formula	space group	system	method	remark	result
elementary step CH3N(CH)CH* + * → CH3NCH* + CH* on Mo(110)	-	-	optB88-vdW//rev-vdW-DF2	the same calculation in rev-vdW-DF2 missed its lab check	activation barrier from the adsorbed reactant 0.65 eV
HfO2 (Pca2₁)	-	(111) film, biaxial strain ε = +3%, lowest-lying unconstrained +P to −P path found, 32 f.u.	HSE06 on r2SCAN+rVV10 geometries	-	calculated band gap (at the transition state) 6.05 eV
low-density amorphous structure of InGaZnO4 at 5.24 grams per cubic centimetre	-	Ga atom (bonded to 4 O; 3.16 Å from the defect) at an O vacancy (charge +2; the missing O was bonded to 1 In and 2 Ga; nearest metals Ga at 1.9 Å, Ga at 2.2 Å, In at 2.7 Å, Ga at 3.2 Å and Zn at 3.5 Å)	DFT-r2SCAN	such values missed their lab check; a learned potential made the glass	quadrupole coupling C_Q of ⁷¹Ga 12.4 MHz; field-gradient asymmetry η 0.87
α-quartz SiO2	-	C at the O position adjacent to the F interstitial, charge 0, spin 1/2, about C1 symmetry, nucleus: O with 2 Si at 1.61 to 1.62 Å, 2.74 Å from the atom with the most spin	DFT-HSE06	-	net p spin on the atom (in its PAW sphere) 0.009 electrons
anatase TiO2 (001), hydroxylated with 4.7 terminal OH per nm², at a HCl coverage of 4.7 per nm²	-	1.28 nm² surface cell	r2SCAN+rVV10	-	mean Bader charge (added Cl bonded to 1 Ti) -0.66 e; mean Cl-Ti bond length (added Cl bonded to 1 Ti) 2.442 Å
polar o-ZrO2 with 6.25% of the cations replaced by Y and 1.56% of the O sites left vacant as compensation	-	in-plane cell vectors of the polar phase's (111) plane scaled by +1% biaxial strain, own orientation of lowest energy, one special quasi-random Zr30Y2O63 cell	DFT-PBEsol	not checked against measurements	shortest edge of the pseudocubic cell 5.086 Å; middle edge of the pseudocubic cell 5.119 Å; longest edge of the pseudocubic cell 5.282 Å
intermetallic RuAl	No. 221	shear displacement by [001] across the (110) plane	DFT-r2SCAN	not checked against measurements; this method probably overstates the magnetism	unstable stacking fault energy (relaxed only along the normal) 1130 mJ/m²; fraction of the slip at the energy's maximum (relaxed only along the normal) 0.5; greatest restoring stress (relaxed only along the normal) 17.10 GPa
Al(111) whose terrace holds 3.6 Br atoms per nm²	-	etch step *AlBr2 + *Br → AlBr3(g) (the Al is an adatom, and takes Br from the terrace), 1.10 nm² surface cell	r2SCAN+rVV10	not checked against measurements	activation barrier 0.04 eV; reverse barrier (from the adsorbed products) 0.38 eV; overall barrier (largest rise from any state to a later one, desorption included) 1.41 eV
SiH3(NMe2) adsorbed on bare In0.5Ga0.5As(110)	-	non-dissociative adsorption, θ = 0.69 nm⁻²	r2SCAN+rVV10	the alloy is an ordered stand-in	shortest bond from adsorbate N to surface In 2.41 Å; largest change in Si-N bond length on adsorption 0.071 Å; largest change in C-N bond length on adsorption 0.032 Å; largest change in Si-H bond length on adsorption -0.016 Å
Cd-doped wurtzite ZnO with Cd on 4.17% of cation sites	-	0 GPa, Zn46Cd2O48 quasirandom supercell, single configuration	DFT-HSE06	not checked against measurements	static permittivity perpendicular to c (at fixed strain) 8.21; static permittivity along c (at fixed strain) 9.15
intermetallic Al3Zr	No. 139	Al vacancy, Strukturbericht D023, Wyckoff position of multiplicity 4, point symmetry 4mm	r2SCAN + dilute-defect thermodynamics with r2SCAN vibrations	this method missed its lab check on diffusion in compounds	log10 of the equilibrium concentration per lattice site at 400 °C (stoichiometric crystal) -11.9; log10 of the equilibrium concentration per lattice site at 400 °C (0.2 at.% excess Al) -14.8; log10 of the equilibrium concentration per lattice site at 400 °C (0.2 at.% excess Zr) -9.6
EI fragmentation SiN + e⁻ → N⁺ + Si + 2e⁻ in the gas phase	-	parent molecule: silicon mononitride	r2SCAN-D4//ωB97X-D3(BJ)	not checked against measurements	thermochemical threshold energy at 0 K 19.33 eV
In,Ta-codoped polar orthorhombic HfO2 (Pca2₁) with 6.25% In and 6.25% Ta on the cation sites	-	0 GPa, Hf28In2Ta2O64 quasirandom supercell, single configuration	r2SCAN+rVV10	not checked against measurements	mean optical permittivity 4.78
O interstitial in amorphous In-Ga-O (In:Ga = 1:2)	-	electron chemical potential at the CBM, ½O2 as the reservoir	DFT-r2SCAN	a learned potential made the glass; not checked against measurements, and a related check on crystals missed	standard deviation over sites of the formation energy (charge 0) 0.28 eV; standard deviation over sites of the formation energy (charge -2) 0.31 eV
vacant O site in amorphous In–Zn oxide (In:Zn = 5:1)	-	mean of the samples	DD-PBE0	a learned potential made the glass; not checked against measurements	long-range migration barrier from the deepest site (charge +2) 1.19 eV
the fifth transition state in the aqueous cleavage of the Si-N bond of Si(NH2)3-N(SiH3)2 (a cluster model of silicon nitride) by H3PO4	-	3 further explicit waters, etchant at 1 mol/L, associative path; at this point: 2 H transfers	B3LYP-D4/C-PCM	-	Si-N distance (bond to the leaving group) 1.957 Å; magnitude of the imaginary frequency 382 cm-1
gaseous Ni(dmamp)	-	name: (1-dimethylamino-2-methyl-2-propoxo)nickel	r2SCAN-D4//ωB97X-D3(BJ)	not checked against measurements	vertical ionization energy 6.28 eV; adiabatic ionization energy 6.09 eV; vertical electron affinity 0.36 eV
chd adsorbed on Si-terminated tetragonal WSi2(112)	-	chd: 1,3-cyclohexadiene	detailed balance with unit sticking on RPBE//rev-vdW-DF2	the same calculation in rev-vdW-DF2 missed its lab check on binding energies	log10 of the desorption rate constant in s⁻¹ (200 °C) 8.7; log10 of the desorption rate constant in s⁻¹ (300 °C) 10.4; log10 of the desorption rate constant in s⁻¹ (400 °C) 11.5
C–C bond cleavage (C2* → 2 C*) on the Si-terminated (110) surface of Mo3Si	-	-	RPBE//rev-vdW-DF2	not checked against measurements	reaction energy (each species adsorbed separately) 1.37 eV
V/1T-HfS2 monolayer with one upper-face S monovacancy (one V atom, no substrate)	-	-	HSE06+rVV10 on r2SCAN+rVV10 geometries	the same calculation in r2SCAN+rVV10 missed its lab check	binding energy (at its deepest site, against the free atom, positive if bound) 3.29 eV; energy relative to the free atom (at the transition state for passing through) -1.06 eV; energy relative to an adatom on the pristine sheet (at its deepest site) -0.32 eV; energy relative to an adatom on the pristine sheet (at the transition state for passing through) 1.90 eV
Al(C2H5)Cl2 adsorbed on Al-terminated θ-CuAl2(001)	-	-	detailed balance with unit sticking on rev-vdW-DF2	this method missed its lab check on binding energies	log10 of the desorption rate constant in s⁻¹ (200 °C) 0.1; log10 of the desorption rate constant in s⁻¹ (300 °C) 3.0; log10 of the desorption rate constant in s⁻¹ (400 °C) 5.1
aqueous Y(OH)2(H2O)-OY(OH)2(H2O) + HF reaction (Y–O cleavage, Y2O3 cluster model)	-	3 added explicit waters, c(etchant) = 1 mol/L, via initial addition of the new group to the metal	r2SCAN-D4/SMD//B3LYP-D4	this method missed its lab check; includes the metal's uptake of water; the metal may hold too few waters; forms with a further bridge, which can be much lower, were left out	Gibbs energy of the reactant complex relative to the separated reactants (25 °C) -100.2 kJ/mol; Gibbs energy of the first transition state relative to the separated reactants (Y-F forms, 25 °C) -83.3 kJ/mol; Gibbs energy of the intermediate relative to the separated reactants (with the bond whole and a new group other than water on the metal, 25 °C) -118.5 kJ/mol; Gibbs energy of the second transition state relative to the separated reactants (Y-O breaks, 25 °C) -88.0 kJ/mol; Gibbs energy of the product complex relative to the separated reactants (25 °C) -98.1 kJ/mol
Ge4Se3S	No. 2	C interstitial, ordered alloy	DFT-HSE06	a lower state may be missing; a further charge may be stable; this method missed its lab check	lowest stable charge -2 e
baddeleyite-type (P21/c) ZrO2 with Si substituting 6.25% of the cations and uncompensated vacancies on 3.12% of the O sites	-	0 GPa, Zr30Si2O62 quasirandom supercell, single configuration	r2SCAN+rVV10	-	mean Bader charge of Si 2.14 e; mean Bader charge of Zr 2.66 e; mean Bader charge of O -1.36 e
hydroxylated α-Al2O3(0001), with 15.3 bridging OH per nm²	-	band of the O-H stretch of hydrogen-bonded OH bonded to two Al (the higher in wavenumber of 2 such; 2 modes per cell) at the reacting site after the step O-H* + O-MoF5* → (O)2MoF4* + HF (earlier: MoF6 binds at O-H and loses F as HF), 1.4 nm² cell	rev-vdW-DF2	such values missed their lab check in r2SCAN+rVV10; the product may have lower forms	harmonic wavenumber (intensity-weighted mean) 3506 cm-1
the gas-phase dissociative ionization e⁻ + SnH2I2 → SnHI2⁺ + H + 2 e⁻	-	-	B2GP-PLYP-D3(BJ)//ωB97X-D3(BJ)	not checked against measurements	thermochemical threshold energy at 0 K 10.33 eV
gas-phase dissociative ionization e⁻ + Si(NMe2)2(OH) → Si(NMe2)2 + OH⁺ + 2 e⁻	-	-	PBE0-D3(BJ)//ωB97X-D3(BJ)	not checked against measurements	thermochemical threshold energy at 0 K 16.43 eV
aqueous Si(OSiH3)(OH)2-OSiH3 + HF reaction (Si–O cleavage, SiO2 cluster model)	-	2 extra explicit H2O, [etchant] = 1 M, associative pathway	DLPNO-CCSD(T)/CBS//B3LYP-D4 plus ωB97M-V/SMD solvation	this method missed its lab check	Gibbs energy barrier at 25 °C (largest rise from the reactants or any minimum reached first) 78.0 kJ/mol; log10 of the Eyring rate per bond in s⁻¹ (25 °C, 1 mol/L of etchant) -0.9
hydrogen interstitial near the heterointerface of an amorphous Al2O3 film on amorphous InGa3Zn2O8	-	2.4 Å inside a-Al2O3 from interface 2, coordinated by 1 O (q = +1) or 2 Al (q = -1)	DFT-HSE06	one site in one model; one charge is only metastable; this method missed its lab check	transition level above valence band of amorphous InGa3Zn2O8 (+1/0) 5.83 eV; transition level below conduction band of amorphous InGa3Zn2O8 (+1/0) -2.97 eV; transition level above valence band of amorphous Al2O3 (+1/0) 5.49 eV; transition level below conduction band of amorphous Al2O3 (+1/0) -0.06 eV; transition level above valence band of amorphous InGa3Zn2O8 (+1/-1) 4.07 eV; transition level below conduction band of amorphous InGa3Zn2O8 (+1/-1) -1.21 eV
In-Ga-Zn oxide (amorphous, 2:1:3 metal atomic ratio)	-	Zn atom (neighbours O at 1.86, 1.91 and 1.99 Å; H at 1.71 Å; nearest metal Zn at 2.69 Å; 1.71 Å from the defect) at interstitial H (charge 0; as H on metal; nearest metals Zn at 1.7 Å, Zn at 1.8 Å, Zn at 2.1 Å, Zn at 3.5 Å and Ga at 3.5 Å)	LAK on r2SCAN geometries	a learned potential made the glass; the structure isn't a minimum in HSE06; this form is never the stable one in HSE06	net s spin on the atom (in its PAW sphere) -0.005 electrons; net p spin on the atom (in its PAW sphere) 0.011 electrons; net d spin on the atom (in its PAW sphere) 0.043 electrons
short-circuited TiN(111)/AlN(0001)/TiN(111) capacitor with a wurtzite film and Ti-terminated electrodes	-	t_FE = 16 cation layers, TiN (rock salt) strained to the FE, abrupt interfaces, single domain	PBEsol on r2SCAN+rVV10 geometries	not checked against measurements; sensitive to spin	out-of-plane electric field in the film (negative if it opposes the polarization) 0.7 MV/cm
gas-phase ion-pair formation e⁻ + SiH2Et → SiH2⁻ + C2H5⁺ + e⁻	-	-	CCSD(T)//ωB97X-D3(BJ)	not checked against measurements	thermochemical threshold energy at 0 K 9.59 eV